[r²SCAN+rVV10//rev-vdW-DF2] loss of one H atom from adsorbed CHC to the Rh(100) surface, leaving C2* and H* (remark: not checked against measurements): reaction energy relative to isolated adsorbed species, without coadsorbate interactions = 0.73 eV
[RPBE//rev-vdW-DF2] reaction H2* → 2 H* on Al-terminated θ-CuAl2(001) precovered with 21.9 H per nm², supercell area of 1.46 nm² (remark: not checked against measurements; a stray imaginary mode, so a lower structure may lie near; the surface itself rearranges): reaction energy relative to isolated adsorbed species, without coadsorbate interactions = 0.94 eV
[rev-vdW-DF2] dissociation of adsorbed CHCHCH into adsorbed C2H2 and CH on the Al-terminated NiAl(100) surface (remark: not checked against measurements): reaction energy relative to isolated adsorbed species, without coadsorbate interactions = 0.31 eV
[HSE06-D3(BJ)//r²SCAN+rVV10 with a ωB97M-V cluster correction] 2×1-reconstructed Si(100) surface with each dimer atom capped by a single hydrogen atom, reaction Si-H* + SiH2(NMe2)2 → Si-SiH2(NMe2)* + HNMe2 (ligand exchange on a hydrogen-ended surface), cell area 1.18 nm² (remark: not checked against measurements; the by-product is still bonded): reaction energy ΔEr before product desorption, referenced to the separated reactants = 0.46 eV
[rev-vdW-DF2] loss of one H atom from adsorbed CH3CH2I to the Mo(110) surface, leaving CH3CHI* and H*, at a PF3 precoverage of 3.6 per nm², supercell area of 1.12 nm² (remark: not checked against measurements): reaction energy relative to isolated adsorbed species, without coadsorbate interactions = 1.71 eV
[r²SCAN+rVV10//rev-vdW-DF2] elementary step AlHCl* → AlCl* + H* at the Al/Ru-terminated (110) surface of RuAl (remark: this method puts whole depositions too far uphill; the slab's lower magnetic state isn't used): reaction energy relative to isolated adsorbed species, without coadsorbate interactions = 0.06 eV
[optB88-vdW//rev-vdW-DF2] AlI2* → AlI* + I* on the Al-terminated Ni2Al3(10-11) surface (remark: this method puts whole depositions too far uphill): reaction energy relative to isolated adsorbed species, without coadsorbate interactions = -0.52 eV
[r²SCAN+rVV10//rev-vdW-DF2] cleavage of SiH2Cl2* into SiH2Cl* + Cl* on a CoSi2(111) slab terminated by Si and pre-covered by 3.6 CO per nm², supercell area of 1.12 nm² (remark: not checked against measurements): reaction energy relative to isolated adsorbed species, without coadsorbate interactions = -0.42 eV
[rev-vdW-DF2 on r²SCAN+rVV10 geometries] B/P co-doped amorphous silica (3 B and 2 P per 14 Si, Si28B6P4O75 supercell), reaction P-O + HCl → P-Cl + H-O of one molecule with one P-O bond, site-averaged over 3 representative bonds (remark: the same calculation in r2SCAN+rVV10 missed its lab check on reaction energies; the glass is a bond-switching model): energy of the product minus that of the free molecule plus the empty glass = 0.55 eV
[r²SCAN+rVV10] Si0.5Ge0.5(100)-(2×1) surface, each dimer atom capped by one Cl, etch step H(g) → H (on the site's own Ge), with the surface's Ge-Si and Ge-Cl parted, and Si-Cl formed (the first reaction of H• near the Ge-Si back bond of (*Si)GeCl3; once the site has reacted with 2 Cl2), initial Ge site coordination: 3 Cl at 2.17/2.17/2.17 Å + 1 Si at 2.52 Å, A_cell = 1.22 nm² (remark: not checked against measurements; includes the strain of a crowded layer; one random arrangement of the alloy; the path was followed in a higher electronic state): reaction energy relative to the separated reactants = -1.67 eV
[ωB97M-V//r²SCAN+rVV10 with a CCSD(T) cluster correction] β-Si3N4 (0001) slab with 6.0 surface NH2 and 6.0 surface NH per square nanometer, etch step (*N)2(*NH)Si(NH2) + HF(g) + HF(g) → (*N)(*NH)SiF(NH2) + *NH + HF(g) (HF breaking the Si-N back bond (to *N), with a second HF as the proton's relay), 1.50 nm² supercell (remark: not checked against measurements): net reaction energy including product desorption, relative to the separated reactants = 0.68 eV, ΔE from separated reactants to adsorbed products, prior to desorption = 0.38 eV
[rev-vdW-DF2 on r²SCAN+rVV10 geometries] GeSe (amorphous), reaction Ge-Se + HF → Ge-F + H-Se of one molecule with one Ge-Se bond, attack on Ge bonded to 2 Se and 2 Ge at one representative 2.37 Å bond, leaving Se bonded to 2 Ge, 107° bond angle at that Se (remark: the same calculation in r2SCAN+rVV10 missed its lab check on reaction energies; a learned potential made the glass): energy of the product minus that of the free molecule plus the empty glass = 0.51 eV
[RPBE//r²SCAN+rVV10] diamond (110) (H-terminated apart from the reacting site), reaction SiH2(g) → SiH2* (addition to dangling bonds; one Si atom bonds to the bare site) at a bare C atom, H bonded to a neighbouring C, A = 1.07 nm² per cell (remark: not checked against measurements; a structure isn't fully relaxed): reaction energy from separated reactants to product = -1.55 eV
[RPBE//rev-vdW-DF2] elementary step CH2CHCCH* → CH2CHCC* + H* at the Si/Ti-terminated (0001) surface of Ti5Si3 (remark: not checked against measurements; the program warned about an electronic state): reaction energy relative to isolated adsorbed species, without coadsorbate interactions = -0.29 eV
[RPBE//r²SCAN+rVV10] hydroxylated wurtzite ZnO(0001) (5.6 bridging OH nm⁻²), reaction OH* + MeOH → OMe* + H2O (surface group's replacement), 1.08 nm² supercell (remark: not checked against measurements; the polar slab has an unscreened field; the product isn't quite the equation's): overall reaction energy, from separated reactants to separated products = 0.14 eV, energy of the adsorbed products relative to the separated reactants, before desorption = -0.61 eV, E_des (product) = 0.75 eV
[rev-vdW-DF2] reaction RuCl4* → RuCl3* + Cl* on Ru/Si-terminated CsCl-type RuSi(110) precovered with 14.4 Si per nm², supercell area of 0.97 nm² (remark: this method puts whole depositions too far uphill; the surface itself rearranges; the layer rearranges into a higher form than its reference, and a lower one may exist; an adsorbed state may be short-lived): reaction energy relative to isolated adsorbed species, without coadsorbate interactions = -1.62 eV
[rev-vdW-DF2] reaction MoO2Cl2* + Si* → MoO2Cl* + SiCl* on Si-terminated Mo3Si(110) precovered with 11.8 O per nm², supercell area of 1.35 nm² (remark: this method puts whole depositions too far uphill; the surface itself rearranges; the layer rearranges into a higher form than its reference, and a lower one may exist; it may split as it lands; an adsorbed state may be short-lived; the layer has a lower arrangement that the search missed): reaction energy relative to isolated adsorbed species, without coadsorbate interactions = -1.02 eV
[HSE06-D3(BJ)//r²SCAN+rVV10] GaN(0001) with a 3:1 OH:H2O termination of the top-layer Ga atoms, reaction O-H* + SiH3(NiPr2) → O-SiH3* + HNiPr2 (first ligand exchange), 1.05 nm² supercell (remark: not checked against measurements; other bonds change too; the polar slab has an unscreened field): overall reaction energy, from separated reactants to separated products = -0.63 eV, energy of the adsorbed products relative to the separated reactants, before desorption = -1.08 eV, E_des (product) = 0.44 eV
[RPBE//rev-vdW-DF2] H2* → 2 H* on Al/Sc-terminated Al3Sc(111) at 8.6 CH3 nm⁻² precoverage, supercell area of 1.16 nm² (remark: not checked against measurements): reaction energy relative to isolated adsorbed species, without coadsorbate interactions = -0.59 eV
[rev-vdW-DF2 on r²SCAN+rVV10 geometries] In2O3 (amorphous), reaction In-O + H2S → In-SH + H-O of one molecule with one In-O bond, one typical site with d(In–O) = 2.1 Å, CN(attacked In) = 5 O, CN(leaving O) = 4 In, ∠In–O–In = 99°, 106° and 126° to this bond (remark: the same calculation in r2SCAN+rVV10 missed its lab check on reaction energies; a learned potential made the glass; other bonds change too; the search is unsure in glasses with a metal; includes a lasting rearrangement of the glass): energy of the product minus that of the free molecule plus the empty glass = 3.00 eV
[RPBE//rev-vdW-DF2] reaction Zr(CH3O)(MeCp)* → Zr(CH3O)* + (MeCp)* on Al-terminated D023-ZrAl3(110) (remark: this method puts whole depositions too far uphill): reaction energy relative to isolated adsorbed species, without coadsorbate interactions = 1.01 eV
[optB88-vdW//rev-vdW-DF2] the reaction SiH4* → SiH3* + H* on Co/Si-terminated CoSi(100) precovered with 1.9 (EtCp) per nm², 1.56 nm² cell (remark: not checked against measurements; it may split as it lands): reaction energy relative to isolated adsorbed species, without coadsorbate interactions = -0.20 eV
[optB88-vdW//rev-vdW-DF2] surface reaction SiI2OH_ads → SiIOH_ads + I_ads on tetragonal MoSi2(110) terminated by both Mo and Si atoms (remark: not checked against measurements): reaction energy relative to isolated adsorbed species, without coadsorbate interactions = 0.12 eV
[rev-vdW-DF2//r²SCAN+rVV10] silanol-terminated SiO2(101) in the α-cristobalite structure, αOH = 4.9 OH/nm² (single silanols only), reaction O-AlMeCl* + OH → O-AlMe(OH)* + Cl (ligand's substitution by a radical; following O-H* + AlMe2Cl → O-AlMeCl* + CH4; the grafted Al is bonded to one O and one OH of the surface), 1.63 nm² supercell (remark: not checked against measurements): overall reaction energy, from separated reactants to separated products = -0.68 eV, energy of the adsorbed products relative to the separated reactants, before desorption = -1.26 eV, E_des (product) = 0.58 eV